Calculated properties

Q: What does vdW-DF-C09 give for the (100) face of AlAg (C2/m) (12.2 Å thin film) (remark: doubtful: it includes the strain energy of another functional's geometry)?
A: The surface energy is 1.47 J/m2.

Q: What does HSE06 give for the (110) face of AuGeP2 (I-42d) (5.9 Å thin film) (remark: doubtful: it includes the strain energy of another functional's geometry)?
A: The surface energy is 0.71 J/m2.

Task: estimate the r2SCAN result for the (010) surface of Ca2CrNbO6 (P21/c) (11.0 Å film) (remark: not the ground state).
Answer: surface energy 1.52 J/m2

Q: What does HSE12s give for the (100) face of Co4Rh2Ir (C2/m) (4.2 Å thin film) (remark: doubtful: it includes the strain energy of another functional's geometry)?
A: The surface energy is 1.96 J/m2.

Q: What does r2SCAN give for the (101) face of RhFeTa4 (P4/mcc) (3.9 Å thin film)?
A: The surface energy is 2.74 J/m2.

Task: estimate the r2SCAN result for the (100) face of Zn2Au2Sr (P4/nmm) (6.8 Å thin film).
Answer: surface energy 0.80 J/m2

Q: What does BEEF-vdW give for the (100) face of Ni6SbTe2 (I4mm) (7.5 Å thin film) (remark: doubtful: it includes the strain energy of another functional's geometry)?
A: The surface energy is 1.00 J/m2.

Q: What does MS1 give for the (11-20) face of InSnRbCl6 (P312) (3.5 Å thin film) (remark: doubtful: it includes the strain energy of another functional's geometry)?
A: The surface energy is 0.11 J/m2.